Calculated properties

formula & space group & theory & remark & computed band gap E$_{g}$ [eV] \\
\hline
ordered Sn$_{0.5}$Si$_{0.5}$C$_{2}$ & P1, No. 1 & HISS & doubtful: the cells may differ in a second way, such as a distortion that only some of them made, so their differences needn't come from the stated change & 0.00 \\